First-principles data

uncovered W(110) vs. NH2/NH-terminated amorphous Si3N4 (4.3 and 4.3 per nm² respectively), initial uptake of HfCl4 after the inhibitor bis(dimethylamino)dimethylsilane (100 Pa; a full layer wherever it stays), precursor partial pressure 10 Pa by transition-state theory on rev-vdW-DF2//r²SCAN+rVV10 (no better than guessing on published processes) (remark: this method missed its lab check on sticking probabilities; first steps on ideal surfaces, not a film's selectivity; one patch of a glass that a learned potential made; the limits are for a further step that takes 1 s or no time; the slab has a lower form; this approach missed its lab check on selectivity; uptake on Si3N4 may be too high; uptake on W(110) is rough) => lower limit of log10 of the uptake-rate ratio W(110)/Si3N4 at 150 °C -8.0, lower limit of log10 of the uptake-rate ratio W(110)/Si3N4 at 250 °C -9.9, lower limit of log10 of the uptake-rate ratio W(110)/Si3N4 at 350 °C -11.2, upper limit of log10 of the uptake rate on W(110) over that on Si3N4 at 150 °C -4.8, upper limit of log10 of the uptake rate on W(110) over that on Si3N4 at 250 °C -4.7, upper limit of log10 of the uptake rate on W(110) over that on Si3N4 at 350 °C -4.6